DFT (r2SCAN) predicts that Si: silicon with 4 C added, structure 65c8a6 has a relative energy (starting structure = 0) of -6.27 eV.